Calculated properties

reaction Hf(N(CH3)2)2(NH2)* → Hf(HN(CH3)2)(N(CH3)2)(NH)* on Hf/N-terminated HfN(100) by rev-vdW-DF2 (remark: the program warned about an electronic state) → length of the breaking N-H bond in the transition state 1.33 Å, transition-state N–H distance for the bond being formed 1.36 Å, modulus of the imaginary harmonic frequency of the transition structure on a rigid slab 1379 cm-1, net Bader charge of the adsorbate at the transition state -0.53 e, ZPE difference between transition state and initial state -0.16 eV
the reaction Ti(NH)I* → TiNI* + H* on N/Ti-terminated TiN(100) by rev-vdW-DF2 (remark: the barrier may be too low, as DFT didn't follow the whole path) → length of the breaking N-H bond in the transition state 1.43 Å, modulus of the imaginary harmonic frequency of the transition structure on a rigid slab 1215 cm-1, net Bader charge of the adsorbate at the transition state -0.53 e, ZPE difference between transition state and initial state -0.10 eV
TaN(10-11) surface reaction Ta(NH3)Cl2* → Ta(NH2)Cl2* + H* (ε phase, N-terminated slab) by rev-vdW-DF2 → length of the breaking N-H bond in the transition state 1.36 Å, modulus of the imaginary harmonic frequency of the transition structure on a rigid slab 1335 cm-1, net Bader charge of the adsorbate at the transition state 0.50 e, ZPE difference between transition state and initial state -0.17 eV
the reaction Mo(NH3)F2* → Mo(NH2)(HF)F* on Mo/N-terminated β-Mo2N(001) by rev-vdW-DF2 → length of the breaking N-H bond in the transition state 1.45 Å, transition-state F–H distance for the bond being formed 1.08 Å, modulus of the imaginary harmonic frequency of the transition structure on a rigid slab 279 cm-1, net Bader charge of the adsorbate at the transition state -0.48 e, ZPE difference between transition state and initial state -0.12 eV
the reaction NH3* + F* → NH2* + HF* on Mo(110) precovered with 7.1 F per nm², 1.12 nm² cell by rev-vdW-DF2 (remark: the layer rearranges into a higher form than its reference, and a lower one may exist) → length of the breaking N-H bond in the transition state 2.07 Å, transition-state H–F distance for the bond being formed 0.96 Å, modulus of the imaginary harmonic frequency of the transition structure on a rigid slab 144 cm-1, net Bader charge of the adsorbate at the transition state -0.51 e, ZPE difference between transition state and initial state -0.10 eV
the reaction NH2* → NH* + H* on Ir(211) by rev-vdW-DF2 → length of the breaking N-H bond in the transition state 1.48 Å, modulus of the imaginary harmonic frequency of the transition structure on a rigid slab 1330 cm-1, net Bader charge of the adsorbate at the transition state -0.39 e, ZPE difference between transition state and initial state -0.24 eV
NHN(ads) → N2(ads) + H(ads) on the Ru(0001) surface by rev-vdW-DF2 → length of the breaking N-H bond in the transition state 1.45 Å, modulus of the imaginary harmonic frequency of the transition structure on a rigid slab 1234 cm-1, net Bader charge of the adsorbate at the transition state -0.71 e, ZPE difference between transition state and initial state -0.21 eV
NH(ads) → H(ads) + N(ads) on Rh(111) at 13.9 nm⁻² F precoverage, in-plane cell area 1.01 nm² by rev-vdW-DF2 → length of the breaking N-H bond in the transition state 1.51 Å, modulus of the imaginary harmonic frequency of the transition structure on a rigid slab 1122 cm-1, net Bader charge of the adsorbate at the transition state -0.32 e, ZPE difference between transition state and initial state -0.17 eV
dissociation of adsorbed CH3NH2 into CH3NH* and H* on Si-terminated C54 TiSi2(111) by rev-vdW-DF2 → length of the breaking N-H bond in the transition state 1.42 Å, modulus of the imaginary harmonic frequency of the transition structure on a rigid slab 1182 cm-1, net Bader charge of the adsorbate at the transition state -0.54 e, ZPE difference between transition state and initial state -0.19 eV